Simulation summary

Crystal & Symmetry & Functional & Result \\
\hline
Mg3Te2S & Cc, No. 9 & r2SCAN+rVV10 & average volume per atom 29 Å³/atom \\
Ag2HgSiSe2S2 & P1 & r2SCANh & magnetic moment 0.0 μB per atom \\